First-principles data

At the DFT (LDA) level, O<sub>N</sub> in δ′-NbN (space group P6<sub>3</sub>/mmc) (1 in every 18 substituted) (remark: doubtful: it includes the strain energy of another functional's geometry) shows a substitutional energy of -0.50 eV.
According to DFT (r2SCAN), Ge<sub>Sb</sub> in A7 Sb (1 in every 32 substituted) has a unit cell dimension a of 4.309 Å, a unit-cell parameter c of 11.64 Å, an average of the 6 shortest interatomic distances from the doping site of 3.070 Å and a per-atom volume change ΔV/V<sub>0</sub> of -1.398 %.